Calculated properties

1. Mg<sub>2</sub>ScCr<sub>3</sub>S<sub>8</sub> (R-3m, rhombohedral), temperature: 300: Boltzmann equation in PBEsol mean relative phonon linewidth at 300 K (BTE, PBEsol) 0.90 %, fraction of lattice thermal conductivity due to wave-like tunneling at 300 K from the Boltzmann transport equation with PBEsol 2.35 %